{"formula": "TiTaRuAl", "sg": "Pmmm", "xc": "DFT (LDA)", "remark": "doubtful: it relaxed to a cell whose proportions differ from the given one's by over 8%", "density of states within about 0.2 eV of the Fermi level [states/eV per atom]": 0.838, "mean Fermi velocity [10⁵ m/s]": 4.163}
{"formula": "Hg1 Pb4 S1 Se4", "sg": "R3m", "xc": "PET-OMat-S (machine-learned potential)", "remark": "doubtful: it relaxed to a cell whose proportions differ from the given one's by over 8%; without LO-TO splitting", "top optical phonon [cm-1]": 204}
{"formula": "Be1 Mg1 Se2", "sg": "I-42d", "xc": "DFT (r2SCAN)", "lowest optical phonon at the zone centre (negative if imaginary) [cm⁻¹]": 100.2, "mean lattice thermal conductivity at 300 K [W/(m K)]": 18.46, "lattice thermal conductivity across the c axis at 300 K [W/(m K)]": 19.18, "lattice thermal conductivity along the c axis at 300 K [W/(m K)]": 17.03, "mean lattice thermal conductivity at 300 K with a single isotope of each element [W/(m K)]": 20.26}
{"formula": "Mo1 Nb1 O9 W1", "sg": "P3m1", "xc": "hybrid DFT (HSE06)", "energy of formation [eV/atom]": -1.97}
{"formula": "Ba2 Hf1 Se4", "sg": "I4/mmm", "case": "+1.5% biaxial strain in the (001) plane", "xc": "DFT (r2SCAN)", "volume [Å³/atom]": 31.9}
{"formula": "LiScSe2", "sg": "R-3m", "xc": "B3PW91", "theoretical smallest direct gap [eV]": 3.333}
{"formula": "Al6 Co1 Ru5", "sg": "P4/mmm", "xc": "DFT (r2SCAN)", "theoretical band gap [eV]": 0.00}
{"formula": "Nb3AlC", "sg": "Pm-3m", "xc": "DFT (r2SCAN)", "remark": "without LO-TO splitting", "top optical phonon [cm-1]": 668}